{"compound": "cubic ZnSe", "space_group": "F4̄3m, No. 216", "system": "interstitial Na at the coherent twin boundary on (111), rotational twin, charge state +1", "method": "r2SCAN meta-GGA", "net atomic charge of Na from Bader analysis, lowest-energy site in the fault [e]": 0.82, "shortest interatomic distance from Na at its lowest-energy position in the fault [Å]": 2.746, "sodium Bader net charge away from the fault (bulk-like site) [e]": 0.81, "Na nearest-neighbour distance far from the fault plane [Å]": 2.688}
{"compound": "amorphous In-Ga-Zn-O (In:Ga:Zn = 3:1:2)", "system": "O atom (bonded to 3 In and 1 Zn at 1.92 to 2.40 Å), pristine structure from quench run 1", "method": "LAK on r2SCAN geometries", "remark": "such values missed their lab check; a learned potential made the glass", "NQCC C_Q for ¹⁷O [MHz]": -2.39}
{"compound": "reactant complex of the gas-phase reaction HN(CH3)2 + Si(OH)(OSiH3)3 → H2O + Si(OSiH3)3(N(CH3)2)", "system": "singlet; second reactant: a molecular model of a lone silanol; surface modeled: silica", "method": "ωB97X-D3(BJ)", "r(H–N) of the scissile bond [Å]": 1.01, "MBO(H–N) for the bond broken during the reaction": 0.96, "r(Si–O) of the scissile bond [Å]": 1.63, "MBO(Si–O) for the bond broken during the reaction": 1.33, "H-O internuclear distance for the bond formed in going from reactants to products [Å]": 2.45, "Mayer bond order of the new H–O bond made by the reaction": 0.00}
{"compound": "monoclinic ZnGaInO₄", "space_group": "P2/m, No. 10", "system": "N–Si complex (N(O)–Si(Ga)), row-type Ga/Zn order, net charge +2, at the O position 1.90 Å from 2 Ga and between 1.99 and 2.34 Å from 2 Zn", "method": "r2SCAN meta-GGA", "remark": "such values missed their lab check", "initial-state O 1s core-level binding-energy shift relative to the perfect crystal (single atom 3.5 Å from the defect center, lower value of the 2 inequivalent sites at that distance) [eV]": 0.40, "initial-state O 1s core-level binding energy shift relative to the pristine crystal for an atom 3.5 Å from the defect center (higher value of 2 inequivalent site types at that distance) [eV]": 0.67, "initial-state O 1s core-level binding energy shift relative to the pristine crystal for an atom 4.8 Å from the defect center [eV]": 0.99}
{"compound": "amorphous In-Ga-Zn-O (In:Ga:Zn = 1:3:6)", "system": "O atom (of a hydroxyl; neighbours Zn at 1.98 Å (which has 4 O), In at 2.13 Å (5 O); H at 0.970 Å; 0.97 Å from the defect) at an O vacancy holding two H (charge +2; as one H on metal and a hydroxyl; the missing O was bonded to 1 Ga and 3 Zn; nearest metals Ga at 1.8 Å, Zn at 2.1 Å, Zn at 2.3 Å, Zn at 2.8 Å and Zn at 3.3 Å)", "method": "r2SCAN meta-GGA", "remark": "not checked against measurements; a learned potential made the glass; the structure isn't a minimum in HSE06; without the cell's charged background, about 0.2 eV higher per unit of positive charge; with the core hole its sign may differ", "initial-state chemical shift of the O 1s binding energy from its mean in the defect-free film [eV]": 0.50, "initial-state oxygen 1s core-electron binding energy minus that of the same atom without the defect [eV]": 0.94}
{"compound": "an intermediate of the gas-phase oxidative addition RhCl(PF3) + SiH4 → RhH(SiH3)Cl(PF3)", "system": "triplet, with both the old and the new bonds", "method": "r2SCAN-D4//ωB97X-D3(BJ)", "remark": "not checked against measurements", "enthalpy relative to the separated reactants at 298 K [kJ mol⁻¹]": -86.5}
{"compound": "cubic AlRu", "space_group": "Pm3̄m, No. 221", "system": "H trapped at a vacancy of Al, H surrounded by 1 Ru and 1 Al, one Ru atom transferred from the Ru to the Al sublattice", "method": "RPBE on rescaled r2SCAN geometries", "remark": "not checked against measurements; the lone vacancy reconstructs, with one Ru atom moved from its own site to a site of Al", "interstitial H–vacancy binding energy without zero-point correction (positive = attractive) [eV]": 0.55, "energy released when the vacancy captures an interstitial H atom (positive if exothermic, with r²SCAN zero-point correction) [eV]": 0.61}
{"compound": "extra Sn atom in amorphous SiOₓ with x = 1.5", "system": "charge state 0, averaged over the lowest-energy site in each cell", "method": "PBEsol on r2SCAN geometries", "remark": "not checked against measurements; the glass is a bond-switching model; charge or spin leaves the guest in some cells", "incorporation energy with respect to bulk Sn [eV]": 2.49, "solution energy relative to a free tin atom [eV]": -1.07}
{"compound": "otherwise H-passivated 4H-SiC(0001)", "system": "reaction SiH4(g) → SiH3* + H* (dissociative adsorption) at two neighbouring top atoms (bare Si and bare Si), cell cross-section 0.98 nm² parallel to the surface", "method": "rev-vdW-DF2//r2SCAN+rVV10", "remark": "not checked against measurements; its electronic state is in doubt", "ΔE_rxn from the separated reactants to the product [eV]": -3.02}
{"compound": "nitrided SiO2 on Si0.75Ge0.25(110) strained to Si", "system": "N atom (bonded to 3 Si at 1.73 to 1.74 Å; 2.7 Å into the amorphous SiO2 from the interface) in a stack", "method": "HSE06 hybrid DFT", "remark": "one small model of the interface", "ground-state IAO charge of N [e]": -1.14}
{"compound": "F_O in amorphous In-Ga-Zn-O (In:Ga:Zn = 5:1:3)", "system": "E_F at CBM, vs. ½F₂ and ½O₂, original O-site coordination: 1 Zn (1.99 Å) + 2 In (2.05, 2.09 Å)", "method": "r2SCAN meta-GGA", "remark": "a learned potential made the glass; not checked against measurements; one site in one model", "E_f (q = +1) [eV]": -1.89}
{"compound": "Si–O bond cleavage in Si(OSiH₃)₃-OSiH₃ (a cluster model of SiO₂) by H₃PO₄ in aqueous solution", "system": "associative pathway, 3 additional explicit waters, etchant concentration 1 mol/L", "method": "PBE0-D3(BJ)/SMD//B3LYP-D4", "remark": "this method missed its lab check", "G(reactant complex) − G(separated reactants) at 25 °C [kJ mol⁻¹]": 28.1, "ΔG(INT1, adduct) at 25 °C relative to separated reactants [kJ mol⁻¹]": 65.6, "Gibbs free energy of the second transition state (H transfer) relative to the separated reactants at 25 °C [kJ mol⁻¹]": 72.6, "Gibbs free energy of the second intermediate (adduct) relative to the separated reactants at 25 °C [kJ mol⁻¹]": 75.1, "ΔG of the product complex vs. separated reactants (25 °C) [kJ mol⁻¹]": 32.1}
{"compound": "gas-phase formation of Mo(SiCl₃)F₅ and HF from MoF₆ and SiHCl₃ by silylation", "method": "CCSD(T)//ωB97X-D3(BJ)", "remark": "not checked against measurements", "reaction enthalpy ΔH_r (298 K) [kJ mol⁻¹]": 78.2}
{"compound": "gaseous Ge(OH)(OiPr)", "system": "name: hydroxo(isopropoxo)germanium", "method": "ωB97X-D3(BJ)", "smallest germanium–oxygen internuclear separation (central atom to ligand) [Å]": 1.778, "longest Ge(center)–O(ligand) distance [Å]": 1.790, "θ(O–Ge–O) [degrees]": 95}
{"compound": "wurtzite AlN", "system": "N interstitial (Nᵢ), +2 charge state, S = 1/2, symmetry close to C1", "method": "PBEsol on HSE06 geometries", "integrated spin density summed over all Al sites [electrons]": 0.09, "integrated spin density summed over all N sites [electrons]": 0.91}
{"compound": "(101) face of alpha-cristobalite SiO₂ with 2.4 O-bound trimethylsilyl groups and 2.4 OH groups per square nanometre", "system": "O atom (in CO2; bonded to C, and to Si of the surface; accepting an H bond from O) of reacted CO2 (turned into C2H3O2 (with CH3 from the slab, on Si)), θ = 0.61 nm⁻²", "method": "PBEsol ΔSCF on r2SCAN+rVV10 geometries", "remark": "its lab check passed, but had no case like this; one of several forms of this termination; other products may be lower", "BE(O 1s) relative to E_vac of the surface prior to adsorption (single-line experimental calibration) [eV]": 538.04, "O 1s BE shift from the substrate signal [eV]": 0.82}
{"compound": "non-crystalline In-Ga oxide of metal composition In:Ga = 1:5", "system": "In atom (bonded to 5 O; 3.45 Å from the defect) at an O vacancy holding two H (charge 0; as two H on metals; the missing O was bonded to 1 In and 3 Ga; nearest metals Ga at 2.1 Å, Ga at 2.1 Å, In at 2.3 Å, Ga at 2.8 Å and In at 3.5 Å)", "method": "r2SCAN meta-GGA", "remark": "such values missed their lab check, which had only other elements; a learned potential made the glass", "C_Q(¹¹⁵In) [MHz]": 293, "asymmetry η_Q of the quadrupole coupling tensor": 0.39}
{"compound": "coherent epitaxial Mg film on Mo(100)", "system": "2 monolayers", "method": "r2SCAN+rVV10", "remark": "the slab's magnetism may be an artefact", "work function [eV]": 3.53, "closest film–substrate contact to Mo, first film layer [Å]": 2.86, "absolute Hirshfeld spin moment per atom of the top layer [μB]": 0.00}
{"compound": "gaseous CFClBr⁺", "system": "singlet, cation of: bromochlorofluoromethyl radical", "method": "ωB97X-D3(BJ)", "Hirshfeld partial charge on carbon [e]": 0.23, "Hirshfeld partial charge on fluorine [e]": 0.08, "Hirshfeld partial charge on chlorine [e]": 0.31, "Hirshfeld partial charge on bromine [e]": 0.37}
{"compound": "the reaction CHCCHCCHCHO* → CHCCHCCHCO* + H* on Ru(0001)", "method": "harmonic transition-state theory on optB88-vdW//rev-vdW-DF2", "remark": "the same calculation in rev-vdW-DF2 missed its lab check on barriers", "log10 k_f(200 °C) in s⁻¹": 12.8, "log10 k_f(300 °C) in s⁻¹": 12.9, "log10 k_f(400 °C) in s⁻¹": 12.9, "300 °C reverse rate constant per site at unit coverages, log10(k/s⁻¹)": 8.4, "log10 of the reactive sticking coefficient at 300 °C": 0.0}
{"compound": "electron-impact ion-pair dissociation of gas-phase [InBr₃]2 into InBr₃⁺ and InBr₃⁻", "method": "PBE0-D3(BJ)//ωB97X-D3(BJ)", "remark": "not checked against measurements", "thermochemical onset at 0 K [eV]": 8.75}
{"compound": "an adlayer of atomic F on Rh(111)", "system": "1.01 nm² cell", "method": "optB88-vdW//rev-vdW-DF2", "remark": "at best metastable in rev-vdW-DF2; may be far too high, as forms that rebuild the surface were set aside", "mean energy of formation per adsorbate from F₂(g) at 19.9 per nm² [eV]": -1.53}
{"compound": "Ti at the Σ3 (111)[1-10] symmetric tilt grain boundary (coherent twin) in fcc Cu", "system": "substituting for Cu, 6.02 solute atoms per nm²", "method": "PBEsol + Landauer transport", "remark": "the same calculation in r2SCAN missed its lab check on pure metals' clean boundaries; the solute hardly binds there; the solute's site lies off the boundary plane; may not be converged", "added area-specific resistance vs. the undoped boundary [fΩ m²]": 0.792, "AR [fΩ m²]": 0.819, "R̄ [%]": 47.7, "Landauer conductance per unit area [×10¹⁵ S/m²]": 0.5829}
{"compound": "polar orthorhombic (Pca21) HfO2 with Y on 6.25% of the cation sites and Nb on 6.25% of the cation sites", "system": "(001) film at +2% biaxial strain, one quasi-random Hf28Y2Nb2O64 cell", "method": "r2SCAN+rVV10", "V per cation [Å^3]": 34.28, "⟨δ_polar⟩ of the anions from fluorite sites [Å]": 0.260, "average in-plane stress (positive = tensile, negative = compressive) [GPa]": 8.2}
{"compound": "F_O in amorphous In-Ga-Zn-O (In:Ga:Zn = 2:3:1)", "system": "O site with Ga–O = 1.87 Å and In–O = 2.12, 2.14 Å before defect formation", "method": "HSE06 hybrid DFT", "remark": "a learned potential made the glass; not checked against measurements; one site in one model; includes a lasting rearrangement of the glass", "trap depth E_c − E_t (+/−) [eV]": -0.26}
{"compound": "Zn/Hf co-substituted wurtzite AlN with cation-site fractions of 8.33% Zn and 8.33% Hf", "system": "(0001)-oriented film at +1% biaxial strain, single Al₄₀Zn₄Hf₄N₄₈ special quasirandom structure", "method": "r2SCAN+rVV10", "effective coordination number of Al": 4.0, "mean bond length of aluminum atoms [Å]": 1.903, "effective coordination number of Zn": 3.9, "mean bond length of zinc atoms [Å]": 2.047, "effective coordination number of Hf": 4.0, "mean bond length of hafnium atoms [Å]": 2.046}
{"compound": "Σ13 (510)[001] symmetric tilt grain boundary in fluorite NiSi2", "method": "RPBE", "remark": "not checked against measurements; a lower structure may exist; the cut leaves faces that lie above the crystal's plain ones", "W_sep (work of separation) [J/m^2]": 1.89}
{"compound": "Pca21-phase HfO₂ doped with 6.25% Y and 3.12% Ce (cation-site basis) and containing 1.56% compensating O vacancies (O-site basis)", "system": "zero stress, one Hf₂₉Y₂CeO₆₃ SQS supercell, coherent switching, oxygen moving across the cation planes, Pbcm pathway", "method": "DFT-LDA", "remark": "the same calculation in r2SCAN+rVV10 missed its lab check; real films switch at far lower fields", "theoretical intrinsic coercivity from the steepest slope of the polarization-reversal path, forward [MV/cm]": 17.6, "ideal coercive field from the steepest point of the switching energy profile, backward [MV/cm]": 19.7}
{"compound": "monoclinic HfO₂", "space_group": "P2₁/c, No. 14", "system": "substitutional P impurity at the O site (P(O)), O site in a shell of 3 Hf, mean radius 2.08 Å, charge states +2 and +1 with net moments of 1 μB and 0 μB respectively, the +1 state being metastable", "method": "HSE06 hybrid DFT", "remark": "it has rearranged away from the named sites; one charge is never the lowest (negative U)", "trap level E_t − E_v (2+/+) [eV]": 2.65, "trap depth E_c − E_t (2+/+) [eV]": 3.07}
{"compound": "reaction Rh(Me-amd)(CO)2* → Rh(Me-amd)(CO)* + CO* on Al/Rh-terminated RhAl(110)", "system": "Me-amd: N,N'-dimethylacetamidinate", "method": "harmonic transition-state theory on RPBE//rev-vdW-DF2", "log10 k_f(200 °C) in s⁻¹": 11.3, "log10 k_f(300 °C) in s⁻¹": 11.7, "log10 k_f(400 °C) in s⁻¹": 12.0, "300 °C reverse rate constant per site at unit coverages, log10(k/s⁻¹)": 5.6, "log10 of the reactive sticking coefficient at 300 °C": -0.3}
{"compound": "exchange reaction RuOF₄(g) + BH₃(g) → RuH(O)F₃(g) + BH₂F(g)", "method": "r2SCAN-D4 on a saddle from the learned potential OrbMol-v2", "remark": "not checked against measurements; DFT didn't confirm this saddle", "singlet TS electronic energy with respect to the isolated reactants [kJ mol⁻¹]": -29.0}
{"compound": "tungsten (110) surface with an ordered (2×1) oxygen adlayer in three-fold hollows at half-monolayer coverage", "system": "reaction HfCl4 → HfCl3* + Cl*, A = 1.13 nm², P = 10 Pa", "method": "transition-state theory on optB88-vdW//r2SCAN+rVV10", "remark": "r2SCAN+rVV10 missed its lab check on sticking probabilities; no saddle was found; the product can fall back, so it assumes a further step that takes 1 s", "log10(net TOF / s⁻¹) at 150 °C, without competing reactions": 4.2, "log10(net TOF / s⁻¹) at 250 °C, without competing reactions": 3.7, "log10(net TOF / s⁻¹) at 350 °C, without competing reactions": 1.1, "log10(net TOF / s⁻¹) at 450 °C, without competing reactions": -0.8}